Formula; Space group; Case; Functional; Average κL at room temperature (MLIP, BTE) [W/mK]; Lattice thermal conductivity along the most conductive direction at room temperature from the Boltzmann transport equation with a machine-learned potential [W/mK]; Lowest principal lattice thermal conductivity (LTC) at room temperature from a phonon BTE calculation with a machine learning potential (MLP) [W/mK]; Lattice thermal conductivity anisotropy ratio κ_max/κ_min at room temperature (BTE, machine-learned potential); Tr(κL)/3 of the isotope-pure crystal at room temperature from the phonon Boltzmann equation with an ML interatomic potential [W/mK]; Average phonon linewidth as a percentage of frequency at room temperature from a BTE calculation with a machine learning potential (MLP) [%]; lab value
rhombohedral InTe; R3m, No. 160; temperature: 300; Boltzmann equation in PET-MAD, on a structure that the potential relaxed and DFT didn't; 5.44; 7.71; 0.91; 8.51; 5.51; 1.13; InTe (I4/mcm): thermal conductivity 0.5 W/(m K) (300 K, lattice part, approximate)
tetragonal AuTlS2; P4212, No. 90; temperature: 300; Boltzmann equation in PET-MAD, on a structure that the potential relaxed and DFT didn't; 2.26; 6.09; 0.35; 17.25; 2.29; 5.09; -